Calculated properties

Task: estimate the DFT-HSE06 result for a sheet of GeC in P6$_3$/mmc, no. 194 (layer number N = 1).
Answer: computed VBM–CBM gap 2.89 eV

Q: What does HSE06@PBE give for Cs$_2$ZrF$_6$ (cesium zirconium fluoride) in P$\bar{3}$m1, no. 164?
A: The computed smallest direct gap is 9.772 eV.

Q: What does MACE-MPA-0 (machine-learned potential) give for ScHf4N5 in I4/m (remark: without LO-TO splitting)?
A: The highest-frequency Γ mode without LO–TO splitting is 485 cm⁻¹.

Q: What does WC give for the neutral point defect $\mathrm{V_{P}}$ (site 2 of 2) in Li$_8$P$_2$BrCl in P2/m, no. 10 (24-atom simulation cell) (remark: doubtful)?
A: The net spin magnetic moment per cell is 0.185 μ_B and the largest local spin magnetic moment μ$_{spin}$ is 0.005 μ_B.

Task: estimate the MACE-MPA-0 (machine-learned potential) result for Y$_2$CdZrO$_6$ (yttrium cadmium zirconium oxide) in P2$_1$/c, no. 14.
Answer: bulk modulus B 111 GPa

Q: What does DFT (LDA) give for the point defect $\mathrm{P_{C}}$ (next to 1 Si and 3 Ti) in TiSiC$_2$ in P3m1, no. 156 (biaxially strained by -1.5% in the ordered crystal's own (0001) plane, 1 out of 16) (remark: doubtful)?
A: The net spin magnetic moment per cell is 0.349 μ_B and the largest local spin magnetic moment μ$_{spin}$ is 0.061 μ_B.

Task: estimate the DFT-r2SCAN result for HfMoN$_2$ (hafnium molybdenum nitride) in P$\bar{6}$m2, no. 187 (remark: doubtful: it includes the strain energy of another functional's geometry).
Answer: ΔH$_f$ -1.01 eV/atom

Task: estimate the optB88-vdW result for In$_5$Al$_3$P$_2$Sb$_6$ in Pm, no. 6 (remark: doubtful: it includes the strain energy of another functional's geometry).
Answer: ΔH$_f$ -0.16 eV/atom

Task: estimate the DFT-PBEsol result for the neutral point defect $\mathrm{Si_{Sn}}$ in Mg$_2$SnSiN$_4$ in I$\bar{4}$, no. 82 (supercell size: 32 atoms, reference: pure elements).
Answer: E$_f$ -2.90 eV

Q: What does HSE06@PBE give for the (110) surface of Ge$_2$N$_2$O in Cmc2$_1$, no. 36 (4.9 Å thin film)?
A: The EA is 4.28 eV.

Q: What does MACE-MPA-0+D3(BJ) (machine-learned potential) give for RbNaS$_3$ (rubidium sodium sulfide) in Cmc2$_1$, no. 36?
A: The θ$_D$^el is 211.2 K.

Q: What does DFT (LDA) give for a sheet of Hf$_2$N$_2$ClBr in R3m, no. 160 (layer number N = 1) (remark: doubtful)?
A: The EA is 4.41 eV.

Task: estimate the DFT-PBEsol result for 3R-CaSi$_2$ in R$\bar{3}$m, no. 166.
Answer: density of states within about 0.2 eV of the Fermi energy 0.287 states/eV per atom and average band velocity magnitude at E$_F$ 4.043 10⁵ m/s

Task: estimate the PET-OMat-S (machine-learned potential) result for a neutral Co vacancy (4-fold site) in Co3S4 in I41/amd (28-atom cell, Co-rich).
Answer: E$_f$ 1.34 eV

Task: estimate the HSE06@PBE result for a sheet of HfSSe in P3m1, no. 156 (2 monolayers).
Answer: computed VBM–CBM gap 1.46 eV

Task: estimate the r²SCAN+D3(BJ)-ATM result for Mg$_3$ZnSnSiO$_8$ in R3m, no. 160.
Answer: direction-averaged optical dielectric constant 3.391, long-wavelength index of refraction (isotropic average) 1.841 and signed birefringence (n$_ε$ − n$_ω$) -0.028

Q: What does HSE06@PBE give for In2GaAlO6 in Cm?
A: The computed largest energy gap near the Fermi level is 3.133 eV and the computed energy gap between occupied and unoccupied states is 3.133 eV.

Task: estimate the DFT-PBEsol result for the (110) surface of half-Heusler YAuSn in F-43m (4.7 Å film).
Answer: surface formation energy 1.26 J/m²

Task: estimate the DFT-PBE result for Na$_2$Li$_4$MnCl$_8$ (sodium lithium manganese chloride) in I4/mmm, no. 139 (remark: doubtful).
Answer: electron band mass 6.57 m0

Q: What does DFT-PBEsol give for a neutral Ni vacancy in Ni3RuSi8 in Pm-3m (24-atom cell, from the pure elements)?
A: The E$_f$ is 2.46 eV.

Task: estimate the vdW-DF-C09 result for the (110) surface of cubic AlSb (13.1 Å thin film) (remark: doubtful: it includes the strain energy of another functional's geometry).
Answer: surface formation energy 0.77 J/m²

Task: estimate the r²SCAN+rVV10 result for Ti$_2$BC in P2$_1$/m, no. 11.
Answer: density of states within about 0.2 eV of the Fermi energy 0.393 states/eV per atom

Q: What does WC give for Y3InN4 in Pm-3m (remark: doubtful: it includes the strain energy of another functional's geometry)?
A: The energy relative to the composition-weighted average of YN and InN in their Fm$\bar{3}$m forms is 30.10 meV atom⁻¹.

Q: What does DFT-PBEsol give for the (010) surface of Pt-Cu compound PtCu$_5$ in Cmmm, no. 65 (5.4 Å thin film)?
A: The surface formation energy is 1.88 J/m².